Simulation summary

- atomic Ru adsorbed on Ru/Si-terminated CsCl-type RuSi(110) precovered with 12.3 Si per nm², 0.97 nm² cell: rev-vdW-DF2 (remark: the surface itself rearranges) minimum adsorbate–surface Ru–Si distance 2.28 Å, nearest-neighbor distance from adsorbate Ru to surface Ru 2.87 Å